DFT results

[rev-vdW-DF2] reaction H₂* → 2 H* on Ru(101̄5) precovered with 2.4 Me-amd per nm², 1.69 nm² cell, Me-amd: N,N'-dimethylacetamidinate: H-H distance in the transition state (breaking bond) = 1.10 Å, magnitude of the transition state's imaginary frequency (rigid slab) = 618 cm-1, net Bader charge on the adsorbate in the transition state = -0.17 e, zero-point correction to the forward barrier = -0.03 eV